Computed values

Task: estimate the HSE06 result for Bi substituting for Mo (next to 6 Se) in a sheet of NbMo2Se4Te2 (1 in 6).
Answer: electronic density of states near the Fermi level (within about 0.4 eV) 0.289 states/eV per atom

Task: estimate the r2SCAN result for Ti4C3O [Cmmm].
Answer: electronic density of states near the Fermi level (within about 0.4 eV) 0.311 states/eV per atom

Task: estimate the SOGGA result for BaDy2NiO5 [Immm].
Answer: net magnetization 1.23 μB/atom

Q: What does r2SCAN give for Sc3HfTiN4 [C2/m]?
A: The crystal density is 6.205 g/cm3, the ⟨dNN⟩ is 2.198 Å, the cell length a is 26.02 Å, the unit-cell parameter b is 3.154 Å, the unit-cell parameter c is 5.454 Å and the angle β between the conventional lattice vectors a and c is 93.98 °.